CaRuIrGa2 in P4/nmm by r²SCAN => d_NN(Ir–Ga) 2.49 angstrom, d_NN(Ru–Ga) 2.53 angstrom, d_NN(Ca–Ga) 3.13 angstrom
CaLaB5O10 in P21/c by r²SCAN => d_NN(B–O) 1.36 angstrom, d_NN(Ca–O) 2.24 angstrom, d_NN(La–O) 2.48 angstrom
RbEu2Br5 in I4/mcm by r2SCAN+rVV10 => d_NN(Eu–Br) 3.01 angstrom, d_NN(Rb–Br) 3.55 angstrom
Cs2Sc2PaS6 in C2/m by r2SCAN+rVV10 => d_NN(Sc–S) 2.61 angstrom, d_NN(Pa–S) 2.72 angstrom, d_NN(Cs–S) 3.43 angstrom
RbBeVSe3 in Cmcm by r²SCAN => d_NN(Be–Se) 2.23 angstrom, d_NN(V–Se) 2.58 angstrom, d_NN(Rb–Se) 3.43 angstrom
TaNi7P2 in I4/mmm by r²SCAN => d_NN(Ni–P) 2.24 angstrom, Ni–Ni nearest-neighbor distance 2.58 angstrom, d_NN(Ta–Ni) 2.58 angstrom
BaIrGa2 in Cmcm by r²SCAN => d_NN(Ir–Ga) 2.56 angstrom, d_NN(Ba–Ir) 3.20 angstrom
MnIn2PaO6 in R3 by r2SCAN+U => d_NN(In–O) 2.13 angstrom, d_NN(Mn–O) 2.19 angstrom, d_NN(Pa–O) 2.23 angstrom
C2H2N8O3Pb in C2/c by r2SCAN+rVV10 => d_NN(O–H) 0.98 angstrom, d_NN(O–N) 1.30 angstrom, N–N nearest-neighbor distance 1.31 angstrom, d_NN(C–N) 1.33 angstrom, d_NN(Pb–O) 2.46 angstrom
ScMg2In4 in Cmmm by r²SCAN => d_NN(Mg–In) 3.04 angstrom, d_NN(Sc–In) 3.04 angstrom
Sc6RhPd2 in Immm by r²SCAN => Pd–Pd nearest-neighbor distance 2.56 angstrom, d_NN(Sc–Pd) 2.62 angstrom, d_NN(Sc–Rh) 2.73 angstrom
NiCoCl4 in P2/m by r2SCAN+U+rVV10 => d_NN(Ni–Cl) 2.40 angstrom, d_NN(Co–Cl) 2.44 angstrom
Li8PuS6 in R-3 by r²SCAN => d_NN(Li–S) 2.39 angstrom, d_NN(Pu–S) 2.70 angstrom
IrGe in P63/mmc by r²SCAN => d_NN(Ir–Ge) 2.53 angstrom
VGe in Cmcm by r²SCAN => d_NN(V–Ge) 2.49 angstrom
CsAuI4 in C2/c by r2SCAN+rVV10 => d_NN(Au–I) 2.64 angstrom, d_NN(Cs–I) 3.87 angstrom
YMg2Zn10 in Fmmm by r²SCAN => Zn–Zn nearest-neighbor distance 2.56 angstrom, d_NN(Mg–Zn) 2.67 angstrom, d_NN(Y–Zn) 3.14 angstrom
calcium metatantalate in P-31m by r²SCAN => d_NN(Ta–O) 1.99 angstrom, d_NN(Ca–O) 2.40 angstrom
Zr6NiIr5 in Immm by r²SCAN => d_NN(Zr–Ir) 2.77 angstrom, d_NN(Zr–Ni) 2.79 angstrom
Y4NiTe2Se in P2/m by r2SCAN+rVV10 => d_NN(Y–Ni) 2.72 angstrom, d_NN(Y–Se) 2.88 angstrom, d_NN(Y–Te) 3.05 angstrom
CrNi9Zn2 in P4/mmm by r²SCAN => d_NN(Cr–Ni) 2.48 angstrom, Ni–Ni nearest-neighbor distance 2.48 angstrom, d_NN(Ni–Zn) 2.49 angstrom
Ba3YPd2O9 in P-3m1 by r²SCAN => d_NN(Pd–O) 1.95 angstrom, d_NN(Y–O) 2.19 angstrom, d_NN(Ba–O) 2.84 angstrom
dicesium nickel ferrocyanide in Fm-3m by r²SCAN => d_NN(C–N) 1.17 angstrom, d_NN(Fe–C) 1.88 angstrom, d_NN(Ni–N) 2.06 angstrom, d_NN(Cs–N) 3.64 angstrom
KMoTeO6 in P-31c by r²SCAN => d_NN(Te–O) 1.95 angstrom, d_NN(Mo–O) 1.96 angstrom, d_NN(K–O) 2.81 angstrom